ordered In0.5Al0.5N (space group Cm), ε_biax = +0.8% in the (001) plane
functional: MACE-MPA-0 (machine-learned potential)
energy relative to the unstrained cell: 1.214 meV/atom
mean in-plane stress, positive in tension: 1.840 GPa

Cu2InAlO4 (space group P-3m1), +3.6% uniaxial deformation along [1-100], cell otherwise fixed
functional: r²SCAN
energy relative to the unstrained cell: 9.252 meV/atom
uniaxial stress, positive in tension: 6.674 GPa